First-principles data

Crystal & Symmetry & Theory & States at the Fermi level [per eV per atom] \\
\hline
tetragonal In2Mg2Ba & P4/mmm, No. 123 & DFT-r2SCAN & 0.46 \\